- Ba₄LaO₄ (112) (space group I4/m): r2SCAN specific surface energy 0.27 J/m²
- NaCr(SeO₃)₂ (space group P3): r²SCAN+U calculated lowest direct bandgap 3.21 eV
- MgSb2Se4 (space group Pnma): r2SCAN atomic volume 26.9 Å3/atom
- MnRuSn (001) (space group Pnma): r2SCAN specific surface energy 1.20 J/m²